Simulation summary

rhombohedral Th4KAs5 (R-3m, #166)
functional: r2SCAN meta-GGA
E_form: -1.44 eV atom⁻¹

orthorhombic ScSeI (Pmmn, #59)
functional: rev-vdW-DF2
E_form: -1.54 eV atom⁻¹

rhombohedral Ni3Y (R-3m, #166)
functional: r2SCAN meta-GGA
E_form: -0.35 eV atom⁻¹

Tm3Cu4Si4 (Immm), no spin
functional: r2SCAN meta-GGA
E_form: -0.67 eV atom⁻¹

cubic GaAg9TeS5 (P2_13, #198)
functional: r²SCAN+rVV10
E_form: -0.24 eV atom⁻¹

TiNbSe4 (Cm)
functional: r²SCAN+rVV10
E_form: -1.07 eV atom⁻¹

spinel CdY2Se4 (Fd-3m, #227)
functional: r²SCAN+rVV10
E_form: -1.77 eV atom⁻¹

LaMg2 (Fd-3m)
functional: DFT-LDA
E_form: -0.10 eV atom⁻¹